1. orthorhombic Y11Rh4In9 in Cmmm: r2SCAN states at the Fermi level 0.50 per eV per atom
2. tetragonal K3TcH8 in I-42m: r2SCAN shifted to the HSE06 gap refractive index at long wavelengths 1.78, electronic permittivity 3.16, refractive index at 589 nm 1.81, birefringence at long wavelengths 0.017, birefringence at 589 nm 0.023, Abbe number 30
3. triclinic SrV3(BO3)4 in P1: r2SCAN+U electron mass (at 3° from [1−10]) 17 m_e, electron mass (at 12° from [11−1]) 20 m_e, electron mass (along [111]) 41 m_e
4. orthorhombic K3AuI2 in Immm: r2SCAN+rVV10 electron mass (along a) 0.37 m_e, electron mass (along b) 23 m_e, electron mass (along c) 30 m_e
5. monoclinic Na3Ca2AmO6 in C2/m: r2SCAN net magnetic moment 0.33 μB per atom
6. tetragonal Rb3V2F7 in I4/mmm: r2SCAN+U volume 16.2 Å³ per atom
7. tetragonal Ca4PtAg in P4/mmm: r2SCAN computed band gap with spin-orbit coupling 0.00 eV
8. orthorhombic La3Pd2Pt2Ge4 in Immm: r2SCAN states at the Fermi level 0.61 per eV per atom
9. orthorhombic FeHf8Te6 in Pmmn: r2SCAN sizes of spin moments (with spin-orbit coupling, Fe) 1.53 μB
10. hexagonal BaFe2In9 in P6/mmm: r2SCAN states at the Fermi level per eV per atom of its element (Ba 5d) 0.21, states at the Fermi level per eV per atom of its element (Fe 3d) 0.82, states at the Fermi level per eV per atom of its element (In 5s) 0.037, states at the Fermi level per eV per atom of its element (In 5p) 0.17
11. monoclinic La4BBrCl4 in C2/m: r2SCAN+rVV10 quadrupole coupling size (Br) 57.0 MHz, highest NQR line (Br) 28.5 MHz
12. orthorhombic NiCu4Zn3 in Immm: r2SCAN mean Bader basin volume (Ni) 12.5 Å³, mean Bader basin volume (Cu) 12.0 Å³, mean Bader basin volume (Zn) 11.7 Å³
13. trigonal Zr3RuZn2 in P-3m1: r2SCAN volume 18.0 Å³ per atom
14. triclinic Np2O5Cl4 in P-1: r2SCAN+rVV10 electrons per atom (filled shells, Cl 3p) 5.2, band centre from the valence band top (filled shells, Cl 3p) -1.33 eV
15. rhombohedral Ta2Nb5Co6 in R-3m: r2SCAN (remark: With all its spins parallel, the crystal lies 9.4 meV per spin above this order in r2SCAN, which is far less than in the model. So its spins don't follow the model, and none of these values can be relied on) mean spins with what they induce (Co) 0.88 μB
16. tetragonal AlCrSbO6 in P4_2nm: HSE06 computed band gap 2.07 eV
17. CoSbS in Pbca: r2SCAN mean electron effective mass 1.90 electron masses
18. monoclinic ScNiZn4 in C2/m: r2SCAN reflectance (450 nm) 54 %, reflectance (550 nm) 58 %, reflectance (633 nm) 63 %, reflectance (650 nm) 63 %
19. monoclinic Ti2TaRh3 in P2/m: r2SCAN states at the Fermi level 0.87 per eV per atom
20. tetragonal Sc5Sn2Sb in I4/mcm: r2SCAN field gradient Vzz (Sn) 10.5 ×10²¹ V/m², field gradient's asymmetry (Sn) 0.60, field gradient Vzz (Sb) 1.38 ×10²¹ V/m², field gradient's asymmetry (Sb) 0.00, quadrupole coupling size (Sb) 18.1 MHz, highest NQR line (Sb) 5.42 MHz
21. orthorhombic K3LuAs2 in Ibam: r2SCAN+rVV10 volume 34.7 Å³ per atom
22. hexagonal Sn2TaS2 in P6_3/mmc: r2SCAN+rVV10 permittivity at 633 nm (ε1) -4.4, permittivity at 633 nm (ε2) 11
23. tetragonal TaNiRhCu in I-4m2: r2SCAN mean Bader charge (Ta) 1.42 e, mean Bader charge (Ni) -0.35 e, mean Bader charge (Rh) -0.88 e, mean Bader charge (Cu) -0.18 e
24. rhombohedral Ni6ZnAl8 in R-3: r2SCAN states at the Fermi level 0.26 per eV per atom
25. rhombohedral Mg2Mn3O8 in R3m: HSE06 sizes of the largest moments within atomic spheres (Mn) 2.65 μB
26. orthorhombic Ca2NiIr2 in Immm: r2SCAN bulk modulus 110 GPa
27. Zr2Be2Tl in Cmmm: r2SCAN mean interband ε2 from 800 to 2500 nm 30
28. monoclinic Sc3Cu2Zn4 in C2/m: r2SCAN absorption of a small sphere in water (400 to 700 nm) 25 μm²/μm³, absorption of a small sphere in water (700 to 1350 nm) 5.3 μm²/μm³
29. triclinic C16H9ClO4 in P-1: r2SCAN+rVV10 volume 10.1 Å³ per atom
30. CaV4O9 in P4/n: r2SCAN+U net magnetic moment 0.00 μB per atom
31. tetragonal BaCoRuAs2 in I-4m2: r2SCAN unscreened plasma energy of free electrons 3.18 eV, least unscreened plasma energy over polarisations 2.28 eV, lowest plasmon 12.01 eV, sunlight absorbed by an opaque piece 53 %, daylight through a 10 nm film 35 %, width of hyperbolic range 0.00 eV
32. monoclinic Ti6IrGa3 in P2_1/m: r2SCAN plasma frequency 1.51 eV, rms Fermi velocity 1.67 ×10⁵ m/s, resistivity times mean free path 38.5 ×10⁻¹⁶ Ω m², lowest plasma frequency 1.42 eV, highest plasma frequency 1.64 eV, resistivity times mean free path along best axis 33.2 ×10⁻¹⁶ Ω m²